crystal	space group	case	functional	remark	result
corundum-type gallium(III) oxide	-	Mo interstitial	DD-RSH-CAM	this charge state isn't settled	shortest Mo–O separation, defect charge +2 2.10 Å
B-Nb2O5	C2/c	interstitial Mo	r2SCAN meta-GGA	the guest may have taken a host atom's site	shortest Mo–O separation, defect charge +5 1.80 Å
magnesium aluminum oxide spinel	-	Mo interstitial	DD-RSH-CAM	this charge state isn't settled	shortest Mo–O separation, defect charge +6 1.78 Å; shortest Mo–O separation, defect charge +5 1.79 Å; shortest Mo–O separation, defect charge +4 1.97 Å; shortest Mo–O separation, defect charge +3 2.03 Å; shortest Mo–O separation, defect charge +2 2.10 Å; shortest Mo–O separation, defect charge +1 2.15 Å
ferroelectric LN	-	Mo interstitial	DD-RSH-CAM	the guest may have taken a host atom's site	shortest Mo–O separation, defect charge +6 1.79 Å; shortest Mo–O separation, defect charge +5 1.79 Å; shortest Mo–O separation, defect charge +4 1.94 Å; shortest Mo–O separation, defect charge +3 2.09 Å
ordered PbZr0.5Ti0.5O3	#160	Mo interstitial	r2SCAN meta-GGA	this charge state isn't settled	shortest Mo–O separation, defect charge 0 2.15 Å; shortest Mo–O separation, defect charge -1 2.15 Å
ferroelectric LiTaO3	R3c	Mo on Ta's site	HSE06 hybrid DFT	this charge state isn't settled	shortest Mo–O separation, defect charge +1 1.79 Å; magnitude of the Mo displacement from its lattice site for defect charge +1 0.03 Å; shortest Mo–O separation, defect charge 0 1.79 Å; magnitude of the Mo displacement from its lattice site for defect charge 0 0.04 Å; shortest Mo–O separation, defect charge -1 1.94 Å; magnitude of the Mo displacement from its lattice site for defect charge -1 0.05 Å
B-tantala	#15	Mo interstitial	r2SCAN meta-GGA	-	shortest Mo–O separation, defect charge 0 2.08 Å
WO3	P21/c	Mo on W's site	HSE06 hybrid DFT	-	shortest Mo–O separation, defect charge +2 1.73 Å; magnitude of the Mo displacement from its lattice site for defect charge +2 0.43 Å; shortest Mo–O separation, defect charge 0 1.71 Å; magnitude of the Mo displacement from its lattice site for defect charge 0 0.03 Å; shortest Mo–O separation, defect charge -2 1.71 Å; magnitude of the Mo displacement from its lattice site for defect charge -2 0.14 Å
rutile stannic oxide	-	Mo replacing Sn	r2SCAN meta-GGA	-	shortest Mo–O separation, defect charge +1 1.96 Å; magnitude of the Mo displacement from its lattice site for defect charge +1 0.00 Å
wurtzite beryllia	#186	Mo interstitial	HSE06 hybrid DFT	-	shortest Mo–O separation, defect charge +3 1.98 Å; shortest Mo–O separation, defect charge +2 2.02 Å; shortest Mo–O separation, defect charge +1 2.07 Å; shortest Mo–Be separation, defect charge 0 2.07 Å; shortest Mo–Be separation, defect charge -2 1.92 Å; shortest Mo–Be separation, defect charge -4 2.00 Å
monoclinic hafnia	#14	Mo interstitial	r2SCAN meta-GGA	-	shortest Mo–O separation, defect charge +6 1.85 Å; shortest Mo–O separation, defect charge +5 1.90 Å; shortest Mo–O separation, defect charge +3 2.04 Å; shortest Mo–O separation, defect charge +2 2.06 Å; shortest Mo–O separation, defect charge +1 2.10 Å; shortest Mo–O separation, defect charge 0 2.12 Å
rhombohedral YOF	R-3m	Mo on Y's site	DD-RSH-CAM	-	shortest Mo–O separation, defect charge +3 1.76 Å; magnitude of the Mo displacement from its lattice site for defect charge +3 0.29 Å; shortest Mo–O separation, defect charge +2 1.80 Å; magnitude of the Mo displacement from its lattice site for defect charge +2 0.26 Å; shortest Mo–O separation, defect charge +1 1.92 Å; magnitude of the Mo displacement from its lattice site for defect charge +1 0.21 Å